Relaxed structures from a DFT study of one Kr atom in amorphous MgAl2O4

They can include metastable forms, forms that only their symmetry keeps from distorting, and reference structures, such as a clean host or a free molecule. Many lattices were held, and may come from another functional. Learned potentials proposed many of the starting structures, and made any amorphous part.

A cell of the film with one added Kr (30 Al, 1 Kr, 15 Mg and 60 O atoms), relaxed in r2SCAN+rVV10:
106
Lattice="10.5598 -0.0863 -0.0807 -0.0863 10.4013 -0.0627 -0.0807 -0.0627 10.5396" pbc="T T T"
O 8.98 1.083 0.009
O 5.933 5.753 -0.007
Al 1.84 6.596 0.133
O 1.836 8.33 0.284
O 10.335 3.277 0.423
Al 8.875 4.182 0.893
O 0.453 5.915 0.876
O 7.445 3.147 1.069
Kr 2.683 0.631 1.202
O 2.704 3.429 1.318
O 3.223 6.303 1.429
O 5.892 8.599 1.371
O 10.227 9.578 1.408
Al 9.574 0.773 1.61
Mg 5.377 6.681 1.571
Al 0.94 3.163 1.752
Mg 2.608 8.137 2.025
O 9.132 4.95 2.437
O 5.524 1.259 2.522
Al 7.013 2.238 2.493
Al 5.445 9.866 2.509
O 0.281 1.772 2.576
Al 3.019 4.926 2.605
O 8.188 0.874 2.748
Al 0.126 5.865 2.672
O 3.804 9.347 2.844
Mg 3.954 2.335 2.906
O 4.594 4.18 2.932
O 1.263 4.391 2.973
O 1.082 7.441 3.066
Mg 10.451 8.924 3.251
O 5.954 6.49 3.419
O 7.1 3.429 3.816
Al 5.929 4.755 3.938
O 6.383 9.476 3.943
O 8.65 8.488 4.032
Al 8.04 10.266 4.196
Mg 8.898 4.457 4.353
O 2.787 5.458 4.413
Al 7.056 7.612 4.36
Al 3.07 9.528 4.404
O 1.362 9.924 4.416
O 2.669 2.449 4.522
Mg 0.649 1.431 4.551
O 0.005 5.863 4.56
Al 1.63 6.832 4.713
Al 1.685 4.036 4.973
O 3.074 7.909 4.964
O 9.62 0.412 5.07
O 7.902 6.145 5.107
O 4.248 0.238 5.28
O 0.053 3.273 5.296
Mg 4.522 6.75 5.526
O 5.59 4.965 5.666
Mg 9.547 7.061 5.797
O 6.048 8.006 5.842
O 7.281 0.52 5.869
Al 5.736 9.788 5.856
Al 3.377 1.649 6.024
O 0.957 7.267 6.313
O 8.146 3.84 6.387
Mg 0.945 9.424 6.412
Mg 6.755 2.384 6.622
Al 7.225 5.413 6.623
O 2.327 4.056 6.663
Al 8.953 0.168 6.772
O 1.92 0.964 6.804
Al 9.764 3.22 6.791
O 9.58 8.868 6.758
O 4.681 2.372 7.02
Mg 4.293 4.39 7.109
O 3.717 6.412 7.288
O 9.595 1.655 7.545
O 5.21 10.081 7.529
Al 2.158 7.144 7.569
O 8.414 6.496 7.681
O 2.334 8.864 7.769
O -0.052 4.251 8.145
O 6.19 5.182 8.123
O 8.062 9.975 8.219
Al 1.719 4.294 8.299
Al 8.634 8.285 8.292
Al 3.884 9.306 8.389
Al 1.946 0.904 8.564
O 6.846 2.081 8.587
Al 5.16 1.272 8.803
O 1.487 6.164 8.924
O 3.54 0.496 9.087
Mg 9.979 5.839 9.145
Mg 4.558 6.167 9.078
O 1.813 2.61 9.198
O 3.343 4.587 9.169
Al 7.187 6.102 9.349
Al 7.625 0.735 9.445
Mg 10.266 1.976 9.428
O 9.927 7.876 9.411
O 0.667 0.198 9.494
O 7.234 7.852 9.461
O 4.479 8.102 9.497
Mg 6.371 3.663 9.986
O 8.38 5.002 9.984
O 6.104 0.113 10.069
O 4.796 2.53 10.065
Al 3.24 3.18 10.194
Al 5.955 8.782 10.199
Al 0.26 9.14 10.41

A cell of the film with one added Kr (30 Al, 1 Kr, 15 Mg and 60 O atoms), relaxed in r2SCAN+rVV10:
106
Lattice="10.5598 -0.0863 -0.0807 -0.0863 10.4013 -0.0627 -0.0807 -0.0627 10.5396" pbc="T T T"
Al 0.286 9.331 -0.03
O 5.84 6.527 0.118
O -0.004 3.447 0.48
Mg 3.501 9.649 0.477
O 1.855 8.652 0.557
Kr 5.791 3.732 0.727
O 0.487 6.052 0.89
Al 9.057 4.079 1.011
O 2.851 2.689 1.133
Al 1.818 7.099 1.266
O 9.954 9.702 1.355
O 5.454 8.789 1.482
Al 9.365 1.001 1.571
O 8.267 2.694 1.683
Al 1.164 2.951 1.659
O 3.311 6.266 1.768
Mg 5.198 6.874 1.883
O 3.586 10.287 2.423
O 0.254 1.753 2.524
O 9.151 5.014 2.5
Al 5.407 10.08 2.642
O 5.698 1.409 2.693
Al 0.201 5.705 2.681
Mg 3.837 2.065 2.832
O 1.471 4.335 2.765
Al 7.245 2.137 2.934
Al 3.151 4.943 2.922
O 1.026 7.358 2.933
O 8.216 0.634 2.955
Mg 10.439 8.941 3.046
O 4.526 3.946 3.232
O 6.057 6.259 3.514
O 6.332 9.294 3.934
Al 2.98 9.589 3.941
O 8.686 8.28 4.092
O 7.152 3.354 4.232
Al 5.83 4.595 4.227
O 1.306 9.924 4.209
Al 8.084 10.002 4.286
Mg 0.558 1.449 4.447
Mg 8.959 4.467 4.388
O 3.324 7.938 4.364
O 2.42 2.429 4.473
Al 1.81 6.948 4.513
Al 7.076 7.413 4.463
O 2.82 5.477 4.59
O 0.265 5.662 4.592
O 4.193 0.089 5.05
Al 1.551 4.103 5.11
O 9.7 0.203 5.169
O 10.409 3.185 5.297
O 8.026 6.034 5.309
Mg 4.424 6.783 5.651
Mg 9.678 7.117 5.662
O 7.274 0.319 5.827
Al 3.348 1.56 5.783
Al 5.641 9.666 5.756
O 5.535 5.086 5.912
O 1.095 7.624 5.943
O 6.069 7.9 5.899
Mg 0.819 9.637 6.173
Mg 6.712 2.216 6.309
O 4.791 2.398 6.251
O 2.316 4.095 6.724
Al 8.908 0.014 6.82
O 2.017 0.921 6.76
Al 7.15 5.482 6.821
O 9.591 8.727 6.834
Al 9.637 3.122 6.913
O 7.935 3.771 6.895
Mg 4.312 3.928 7.362
O 3.605 7.207 7.427
O 4.959 10.002 7.401
O 9.53 1.507 7.535
Al 1.81 7.385 7.532
O 8.261 6.458 7.945
O 1.971 9.108 7.901
Al 3.739 8.978 8.186
O 7.958 9.787 8.167
O 10.351 3.935 8.265
Al 1.575 4.347 8.304
O 6.783 1.739 8.37
O 6.103 5.194 8.386
O 1.15 6.106 8.409
Al 8.699 8.196 8.399
Al 1.963 0.674 8.543
Al 5.129 0.933 8.776
Mg 7.221 3.562 8.86
O 1.781 2.5 8.996
O 4.514 2.572 8.967
O 3.11 4.683 9.332
Mg 4.316 6.243 9.258
O 3.505 0.238 9.358
Al 7.596 0.535 9.401
Mg 10.36 2.013 9.382
Mg 10.134 5.876 9.47
O 10.044 7.911 9.488
Al 7.158 6.189 9.57
O 0.675 0.3 9.659
O 7.442 7.943 9.745
O 4.278 8.234 9.675
Al 3.164 3.016 9.963
O 6.066 -0.053 10.079
O 8.26 4.856 10.148
O 8.838 1.13 10.386
Al 5.916 8.51 10.357

A cell of the film with one added Kr (30 Al, 1 Kr, 15 Mg and 60 O atoms), relaxed in r2SCAN+rVV10:
106
Lattice="10.5598 -0.0863 -0.0807 -0.0863 10.4013 -0.0627 -0.0807 -0.0627 10.5396" pbc="T T T"
O 8.981 1.215 -0.033
O 5.893 5.757 0.007
O 10.346 3.449 0.359
O 1.832 8.554 0.425
Mg 3.527 9.403 0.391
Al 8.845 4.196 0.947
O 7.4 3.196 1.081
O 2.634 3.737 1.128
O 0.49 6.086 1.089
O 6.128 8.61 1.347
Al 1.833 7.147 1.4
O 10.141 9.649 1.431
Kr 2.497 1.024 1.489
Al 9.535 0.857 1.574
Mg 5.373 6.747 1.617
Al 0.947 3.311 1.679
O 3.379 6.367 1.696
O 5.579 1.241 2.449
O 3.877 9.413 2.408
Al 5.584 9.873 2.438
O 0.155 1.956 2.522
Al 7.014 2.255 2.492
O 9.166 4.827 2.556
Al 3.115 4.855 2.622
O 8.178 0.881 2.753
Al 0.11 5.778 2.857
O 4.599 3.992 3.04
O 1.33 4.37 3.033
O 1.098 7.423 3.071
Mg -0.08 9.04 3.301
Mg 4.183 2.129 3.441
O 6.069 6.405 3.393
O 7.053 3.357 3.893
O 6.381 9.453 3.923
Al 5.902 4.723 3.985
O 8.666 8.447 3.956
Al 3.115 9.535 3.996
O 1.435 10.004 4.231
Al 8.074 10.209 4.159
Mg 0.625 1.504 4.445
Mg 8.856 4.29 4.438
O 2.897 5.5 4.417
Al 7.154 7.501 4.357
O 2.578 2.471 4.607
Al 1.857 6.925 4.65
O 0.202 5.748 4.703
O 3.286 8.029 4.788
O 4.246 0.353 4.945
O 9.694 0.298 5.046
Al 1.588 4.17 4.978
O 8.003 6.057 5.113
O -0.011 3.234 5.32
Mg 4.552 6.815 5.614
O 5.568 5.02 5.721
Al 5.732 9.74 5.717
O 7.302 0.454 5.831
O 6.15 7.971 5.812
Mg 9.669 6.933 5.896
Al 3.32 1.561 5.999
O 1.101 7.507 6.133
Mg 0.928 9.541 6.244
O 8.114 3.764 6.407
Mg 6.743 2.3 6.6
O 2.33 4.254 6.611
Al 8.935 0.059 6.75
Al 7.263 5.378 6.654
Al 9.723 3.112 6.822
O 9.601 8.795 6.754
O 1.963 0.881 6.856
O 4.657 2.285 6.926
Mg 4.32 4.228 7.142
O 5.033 10.015 7.354
O 9.501 1.538 7.54
O 3.741 7.146 7.482
O 8.43 6.452 7.64
Al 1.938 7.305 7.652
O 2.082 9.036 7.978
O -0.067 3.982 8.234
Al 1.671 4.351 8.229
O 6.21 5.095 8.152
Al 3.875 8.968 8.17
O 8.033 9.887 8.2
Al 8.662 8.199 8.266
O 6.775 2.031 8.546
Al 2.018 0.665 8.628
O 1.328 6.085 8.678
Al 5.134 1.132 8.855
O 3.408 4.597 8.959
O 1.935 2.515 9.114
Mg 4.435 6.224 9.204
O 3.603 0.19 9.309
Al 7.705 0.763 9.35
Mg 10.369 2.105 9.36
Al 7.187 6.038 9.354
O 7.22 7.776 9.352
O 9.915 7.927 9.478
Mg 10.229 5.923 9.639
O 0.665 0.3 9.654
O 4.488 8.203 9.708
O 6.187 0.087 10.024
O 4.723 2.464 10.014
Mg 6.274 3.621 9.983
Al 3.225 3.266 10.093
O 8.451 5.159 10.126
Al 6.122 8.772 10.178
Al 0.204 9.223 10.46

A cell of the film with one added Kr (30 Al, 1 Kr, 15 Mg and 60 O atoms), relaxed in r2SCAN+rVV10:
106
Lattice="10.2582 -0.2571 -0.1185 -0.2601 10.8753 0.1505 -0.1192 0.1544 10.2753" pbc="T T T"
O 5.222 2.944 0.218
O 7.569 4.315 0.242
O 8.215 1.34 0.275
Al 7.194 -0.051 0.5
Al 5.787 4.586 0.48
Mg 0.49 7.19 0.507
O 0.93 1.256 0.599
O 2.526 6.901 0.635
Mg 0.912 3.249 1.134
O 5.564 8.165 1.143
Al 3.794 10.578 1.127
O 3.239 1.241 1.212
Al 8.04 2.811 1.199
Mg 9.614 10.101 1.181
O 5.665 0.306 1.316
O 2.626 4.333 1.346
Al 5.177 2.007 1.666
O 3.108 9.144 1.726
O 0.207 8.687 1.757
O 7.757 9.802 1.788
O 9.522 3.19 1.995
O 5.432 5.434 1.956
O 9.99 5.917 2.003
Mg 3.795 7.328 2.12
Al 1.691 1.044 2.357
O 6.752 2.598 2.353
Al 6.692 8.625 2.431
Al 9.483 7.445 2.712
O 0.149 0.29 2.834
O 7.693 7.197 2.763
O 1.629 2.703 3.018
Al 3.083 3.731 2.954
Al 9.607 4.582 3.034
O 4.27 2.426 3.095
Al 6.701 5.72 3.113
Mg 1.787 8.99 3.224
O 2.638 0 3.508
O 7.903 4.556 3.566
O 2.812 7.274 3.874
Al 9.487 0.28 4.131
Al 7.26 2.804 4.135
O 6.123 8.993 4.087
Al 3.817 1.072 4.17
O 7.875 1.094 4.192
O -0.041 8.102 4.367
O 3.196 4.388 4.629
O 0.346 4.972 4.588
O 5.836 6.107 4.573
O 5.295 0.457 4.833
Mg 1.371 3.205 4.975
O 5.83 3.244 5.035
Mg 1.242 6.768 5.028
O 8.425 9.775 5.028
Al 6.702 10.534 5.004
Mg 3.913 6.18 5.194
O 0.224 1.52 5.332
Al 6.302 7.663 5.272
O 2.948 1.969 5.43
O 8.333 3.245 5.636
Al 4.267 3.242 5.841
Al 9.384 8.44 5.812
O 7.827 7.259 5.975
Mg 9.447 4.841 6.096
Mg 6.649 4.595 6.158
Al 9.413 2.058 6.348
Mg 1.88 0.419 6.373
O 4.947 7.638 6.361
Al 5.031 0.406 6.636
O 0.516 9.67 6.593
O 2.467 7.212 6.744
O -0.126 6.876 6.767
O 3.381 10.203 6.805
O 6.388 10.436 6.834
O 0.428 3.574 6.941
O 4.68 4.693 6.939
Al 3.62 8.529 7.099
O 4.587 1.988 7.248
O 8.837 0.915 7.502
O 8.008 5.156 7.601
O 8.699 8.787 7.633
Al 8.219 7.023 7.847
Al 1.144 7.057 7.941
Mg 4.977 6.381 8.005
Al 7.73 10.254 8.115
O 1.213 0.661 8.31
Kr 6.928 2.65 8.255
Al 0.084 9.888 8.356
Al 1.114 3.901 8.491
Mg 4.312 3.347 8.66
O 1.708 5.542 8.805
O 6.649 7.214 8.773
O 4.167 8.193 8.8
O 1.055 8.478 9.014
O 2.424 2.946 9.124
Mg 9.691 1.267 9.277
Al 8.672 4.84 9.265
O 9.358 6.445 9.279
O 6.462 10.062 9.442
O 9.945 3.525 9.455
O 9.134 10.188 9.533
O 4.457 5.351 9.591
Al 2.257 1.207 9.684
Al 5.741 8.434 9.656
O 3.153 10.702 9.733
Mg 2.697 8.795 10.018
Al 2.825 5.534 10.256

A cell of the film with one added Kr (30 Al, 1 Kr, 15 Mg and 60 O atoms), relaxed in r2SCAN+rVV10:
106
Lattice="10.2582 -0.2571 -0.1185 -0.2601 10.8753 0.1505 -0.1192 0.1544 10.2753" pbc="T T T"
O 7.691 4.199 0.094
O 8.19 1.342 0.197
O 5.331 2.866 0.163
Kr 8.224 7.367 0.171
Al 7.176 -0.051 0.436
Al 5.921 4.507 0.367
O 0.961 1.196 0.635
O 2.643 6.866 0.685
Mg 0.656 7.089 0.69
Mg 0.892 3.203 1.12
O 5.497 8.23 1.093
Al 8.047 2.772 1.167
O 2.622 4.266 1.243
Mg 9.643 10.114 1.189
Al 3.824 10.575 1.154
O 5.687 0.313 1.329
O 3.283 1.244 1.284
Al 5.197 2.022 1.676
O 0.235 8.698 1.821
O 3.033 9.22 1.806
O 7.757 9.845 1.763
O 5.63 5.279 1.855
O 9.51 3.212 1.997
O 10 5.954 2.113
Mg 3.782 7.441 2.241
Al 1.775 1.05 2.418
O 6.779 2.623 2.353
Al 6.645 8.691 2.414
Al 9.453 7.495 2.775
O 0.246 0.246 2.877
Al 3.075 3.757 2.862
O 7.668 7.291 2.871
O 4.293 2.495 3.134
O 1.64 2.726 3.054
Al 9.59 4.593 3.067
Al 6.666 5.789 3.134
Mg 1.679 9.108 3.3
O 2.677 0.114 3.712
O 7.906 4.639 3.658
O 2.554 7.396 3.859
O 5.414 6.599 4.044
O 6.073 9.21 4.026
Al 9.535 0.33 4.127
O 7.945 1.17 4.138
Al 7.279 2.891 4.123
Al 3.899 1.183 4.305
O -0.122 8.165 4.43
O 3.182 4.56 4.473
O 0.301 4.959 4.644
O 5.406 0.639 4.932
Mg 1.375 3.254 5.02
O 5.879 3.46 5.007
Mg 3.723 6.42 5.014
O 8.448 9.856 5.03
Al 6.756 10.62 4.975
Mg 1.085 6.823 5.115
Al 6.069 7.818 5.151
O 0.289 1.516 5.379
O 3.14 2.166 5.62
Al 4.259 3.602 5.571
O 8.289 3.122 5.742
O 7.601 7.286 5.774
Al 9.325 8.501 5.824
Mg 9.268 4.812 6.046
O 4.706 7.671 6.249
Mg 1.885 0.409 6.394
Al 9.465 2.023 6.421
O 0.489 9.677 6.628
Al 5.221 0.428 6.736
O 9.884 6.619 6.705
Mg 6.645 3.495 6.84
O 2.229 7.265 6.787
O 6.442 10.282 6.767
O 0.448 3.579 6.942
O 3.446 10.324 6.861
O 4.598 4.537 7.018
Al 3.426 8.579 7.103
O 5.472 1.971 7.517
Al 7.939 6.954 7.489
O 8.676 1.013 7.566
O 8.622 8.708 7.605
O 7.963 5.022 7.689
Mg 4.773 6.315 7.87
Al 0.931 6.904 8.106
Al 7.703 10.242 8.097
O 1.171 0.619 8.321
O 6.43 7.237 8.431
Al 0.068 9.824 8.385
Al 1.269 3.824 8.458
Mg 4.404 3.183 8.631
O 1.988 5.42 8.697
O 4.029 8.183 8.761
O 2.542 2.773 9.015
O 1.007 8.451 9.085
Al 8.877 4.676 9.206
Mg 9.679 1.256 9.269
O 9.994 5.988 9.282
O 6.412 10.031 9.395
O -0.177 3.57 9.53
Al 5.623 8.415 9.539
O 9.102 10.177 9.501
O 4.58 5.34 9.571
Al 2.239 1.141 9.69
O 3.151 10.678 9.771
Mg 2.66 8.783 10.068
Al 2.954 5.525 10.221

A cell of the film with one added Kr (30 Al, 1 Kr, 15 Mg and 60 O atoms), relaxed in r2SCAN+rVV10:
106
Lattice="10.2582 -0.2571 -0.1185 -0.2601 10.8753 0.1505 -0.1192 0.1544 10.2753" pbc="T T T"
O 5.243 2.858 0.027
O 8.03 1.333 0.088
O 7.594 4.151 0.055
Al 5.82 4.496 0.263
Al 7.121 -0.103 0.429
O 0.815 1.086 0.423
Mg 0.269 7.197 0.521
O 5.733 8.407 1.041
Al 7.945 2.721 1.105
Mg 0.899 2.945 1.124
O 2.487 4.263 1.147
Mg 9.726 10.096 1.107
O 3.238 1.283 1.189
Al 3.712 10.528 1.196
O 5.59 0.275 1.252
Al 5.076 2.012 1.538
O 5.631 5.19 1.789
O 0.058 8.589 1.838
O 7.823 9.946 1.832
O 9.46 3.014 1.912
O 9.895 5.799 1.964
Kr 3.453 7.116 2.112
O 6.691 2.49 2.292
Al 6.75 8.689 2.404
O 2.879 9.964 2.592
Al 2.19 0.932 2.741
Al 3.002 3.859 2.775
O 7.646 7.211 2.791
Al 9.416 7.256 2.785
O 0.584 0.054 2.936
O 4.233 2.606 2.986
O 1.677 2.672 3.039
Al 9.588 4.412 2.959
Al 6.683 5.673 3.014
Mg 1.287 9.08 3.362
O 7.877 4.497 3.512
Al 9.579 0.241 3.956
Al 7.254 2.804 4.022
O 7.967 1.072 4.051
O 5.988 9.024 4.06
O 3.286 4.891 4.241
O 5.662 6.205 4.314
O 2.885 0.631 4.396
O -0.137 7.957 4.427
Mg 3.813 9.893 4.401
O 0.251 4.703 4.519
Al 4.265 1.827 4.592
Mg 3.791 6.741 4.605
O 2.687 8.315 4.727
O 8.441 9.72 4.774
O 5.414 0.485 4.858
O 5.704 3.123 4.921
Al 6.81 10.523 4.898
Mg 1.356 3.165 5.009
Al 6.277 7.568 5.208
O 0.246 1.389 5.283
Al 4.348 4.14 5.488
O 8.199 3.062 5.609
O 3.237 2.768 5.744
Al 9.176 8.432 5.743
Mg 1.233 7.718 5.848
O 7.796 7.177 5.902
Mg 9.386 4.757 5.981
Mg 1.886 0.284 6.188
Al 9.37 1.933 6.251
O 4.87 7.532 6.255
O 0.483 9.519 6.429
O 6.525 10.169 6.668
Al 5.359 0.318 6.756
O 0.333 3.398 6.846
Mg 6.669 3.419 6.807
O 3.607 10.228 6.816
O -0.192 6.788 6.935
O 4.984 4.595 7.038
Al 3.723 8.512 7.129
O 2.353 7.49 7.406
O 8.643 0.96 7.458
O 5.546 1.849 7.493
O 8.656 8.76 7.508
O 8.012 4.862 7.59
Al 8.317 6.834 7.742
Mg 5.122 6.324 7.944
O 1.215 0.491 8.102
Al 7.716 10.219 8.078
Al 1.161 3.552 8.34
Al -0.02 9.837 8.255
Al 0.956 6.807 8.403
Mg 4.356 3.067 8.454
O 1.794 5.135 8.469
O 6.801 7.145 8.737
O 4.371 8.213 8.762
O 2.508 2.602 8.929
O 0.679 8.531 9.12
Mg 9.496 1.269 9.228
Al 8.767 4.582 9.172
O 9.497 6.174 9.209
O 6.415 10.086 9.307
O 10.007 3.284 9.362
O 9.026 10.18 9.439
O 4.448 5.38 9.525
Mg 2.583 8.555 9.524
Al 2.103 0.989 9.614
Al 5.889 8.403 9.606
O 2.881 10.389 9.937
Al 2.757 5.348 9.989
O 1.929 6.85 10.157

A cell of the film with one added Kr (30 Al, 1 Kr, 15 Mg and 60 O atoms), relaxed in r2SCAN+rVV10:
106
Lattice="10.2582 -0.2571 -0.1185 -0.2601 10.8753 0.1505 -0.1192 0.1544 10.2753" pbc="T T T"
O 7.98 1.604 0.202
O 5.18 2.933 0.189
Al 7.34 -0.057 0.326
O 7.541 4.416 0.285
Al 5.74 4.556 0.539
Mg 0.503 7.074 0.454
O 2.512 6.917 0.695
O 0.841 1.363 0.799
O 5.552 8.265 1.146
Al 3.891 10.572 1.103
O 5.741 0.343 1.243
Al 7.973 2.942 1.233
Mg 0.849 3.379 1.246
O 2.647 4.326 1.215
Mg 9.631 10.147 1.246
O 3.232 1.186 1.257
O 0.136 8.653 1.615
Al 5.248 2.012 1.656
O 3.092 9.226 1.779
O 9.944 5.87 1.947
O 7.767 9.984 1.933
O 5.283 5.262 2.074
O 9.428 3.179 2.169
Mg 3.853 7.416 2.198
Al 1.868 1.173 2.439
O 6.673 2.854 2.362
Al 6.658 8.755 2.469
O 7.623 7.253 2.579
Al 9.367 7.423 2.555
Al 3.214 3.866 2.842
O 0.444 0.161 2.986
Mg 1.633 8.955 3.012
O 4.305 2.476 3.074
O 1.708 2.848 3.062
Al 9.5 4.659 3.104
Al 6.533 5.917 3.136
O 7.808 4.796 3.717
O 2.769 0.234 3.777
Al 9.377 0.552 3.815
O 2.506 7.387 3.773
O 7.801 1.272 3.919
O 5.417 6.909 4.034
Al 7.211 3.008 4.119
O 9.992 7.801 4.14
O 6.184 9.23 4.098
Al 4.011 1.331 4.398
O 3.275 4.648 4.495
O 0.229 5.012 4.657
O 8.567 9.994 4.777
Mg 3.733 6.469 4.923
Al 6.831 10.686 4.867
O 5.427 0.581 5.028
Mg 1.411 3.364 5.013
Mg 1.046 6.832 5.02
Mg 1.331 0.068 5.071
O 5.832 3.392 5.096
O 0.155 1.637 5.175
Al 5.969 7.976 5.458
O 3.143 2.353 5.563
Al 9.17 8.545 5.589
O 8.275 3.086 5.661
Al 4.264 3.707 5.717
O 7.65 7.57 6.035
Mg 9.071 4.854 6.055
Al 9.499 2.083 6.396
O 4.803 9.15 6.45
O 0.447 9.556 6.374
O 4.977 6.708 6.476
O 2.361 7.162 6.647
O 6.95 10.461 6.648
O 9.915 6.577 6.691
Al 5.544 0.013 6.757
Mg 6.646 3.013 6.942
O 0.444 3.606 6.96
Al 3.897 7.878 7.243
Kr 2.753 10.894 7.169
O 4.743 4.061 7.356
O 8.755 1.228 7.674
O 5.545 1.491 7.681
O 7.698 4.77 7.728
Al 8.29 7.219 7.849
O 8.82 8.951 7.833
Al 1.073 6.912 7.889
Mg 5.707 5.675 7.969
Al 0.245 9.742 8.144
Al 7.783 10.415 8.225
Al 1.166 3.841 8.527
O 0.862 0.387 8.741
Mg 4.356 2.669 8.684
O 1.778 5.493 8.796
O 6.749 7.249 8.757
O 4.086 8.156 8.927
O 1.089 8.373 8.911
O 2.373 2.679 9.024
O 9.367 6.37 9.174
Al 8.614 4.79 9.258
O 6.246 10.05 9.275
Mg 9.552 1.41 9.441
O 9.982 3.565 9.53
Al 5.704 8.373 9.632
O 4.632 5.581 9.674
O 3.067 10.705 9.782
Al 2.072 1.109 9.853
O 8.546 10.487 9.874
Mg 2.645 8.79 10.056
Al 2.959 5.631 10.204

A cell of the film with one added Kr (30 Al, 1 Kr, 15 Mg and 60 O atoms), relaxed in r2SCAN+rVV10:
106
Lattice="10.2582 -0.2571 -0.1185 -0.2601 10.8753 0.1505 -0.1192 0.1544 10.2753" pbc="T T T"
O 7.57 4.293 0.131
O 8.074 1.409 0.211
O 5.266 2.849 0.176
Al 7.096 -0.03 0.399
Al 5.779 4.505 0.427
O 0.826 1.407 0.638
Mg 0.545 7.213 0.551
O 2.555 6.957 0.683
Al 7.987 2.85 1.161
Mg 0.874 3.402 1.182
O 5.531 8.177 1.156
Mg 9.573 10.219 1.164
Al 3.712 10.662 1.15
O 5.605 0.341 1.297
O 3.148 1.306 1.265
O 2.685 4.365 1.267
Al 5.195 2.041 1.709
O 0.154 8.775 1.705
O 7.709 9.867 1.693
O 3.023 9.264 1.799
O 9.429 3.278 2.031
O 5.407 5.169 1.974
O 9.98 5.976 1.989
Mg 3.777 7.503 2.23
O 6.722 2.736 2.345
Al 6.675 8.68 2.42
Al 1.729 1.186 2.452
O 7.698 7.245 2.616
Al 9.452 7.529 2.669
O 0.209 0.37 2.826
Al 3.157 3.804 2.878
Al 9.497 4.698 3.04
Al 6.572 5.896 3.033
O 4.248 2.429 3.135
O 1.63 2.878 3.066
Mg 1.66 9.151 3.278
O 2.613 0.184 3.7
O 7.789 4.769 3.689
O 2.55 7.403 3.853
Al 9.461 0.467 4.037
O 7.845 1.236 4.031
O 5.411 6.776 3.981
O 6.162 9.131 4.032
Al 7.216 2.954 4.112
Al 3.884 1.171 4.374
O -0.133 8.179 4.356
O 3.248 4.491 4.594
O 0.143 5.098 4.649
O 8.478 9.869 4.743
Al 6.795 10.609 4.804
Mg 3.75 6.337 4.901
O 5.287 0.345 4.958
Mg 1.319 3.485 4.987
O 5.772 3.031 5.072
Mg 1.073 6.862 5.121
O 0.069 1.786 5.28
Al 6.04 7.792 5.37
O 3.045 2.132 5.679
O 8.182 3.298 5.695
Al 9.255 8.604 5.736
Al 4.271 3.49 5.771
Mg 8.682 5.271 5.77
O 7.695 7.293 5.879
Mg 1.426 0.933 6.36
Al 9.412 2.355 6.436
O 4.986 6.473 6.442
O 5.086 8.887 6.499
O 0.286 9.988 6.529
O 6.939 10.611 6.606
O 9.972 6.746 6.669
O 2.383 7.175 6.761
Al 5.217 10.692 6.827
Mg 6.633 2.512 6.875
O 0.6 3.582 6.953
Kr 2.84 10.127 7.001
Al 4.02 7.678 7.286
O 4.955 3.843 7.351
O 8.666 8.852 7.623
O 5.345 1.214 7.693
O 8.523 1.484 7.671
O 7.884 5.15 7.694
Al 8.273 7.085 7.817
Mg 5.825 5.532 7.924
Al 1.014 7.04 8.003
Al 7.767 10.395 8.15
O 1.053 0.798 8.323
Al 0.03 9.953 8.335
Al 1.241 3.94 8.511
Mg 4.404 2.566 8.705
O 1.791 5.583 8.835
O 6.753 7.203 8.79
O 4.14 8.189 8.936
O 1.029 8.573 8.97
O 2.493 2.87 9.08
Al 8.734 4.867 9.236
O 9.532 6.434 9.2
Mg 9.588 1.485 9.316
O 6.424 10.013 9.355
O 10.02 3.591 9.46
O 9.075 10.369 9.46
O 4.626 5.502 9.582
Al 5.748 8.327 9.665
Al 2.083 1.262 9.758
O 2.991 10.785 9.778
Mg 2.669 8.836 10.04
Al 2.986 5.647 10.218
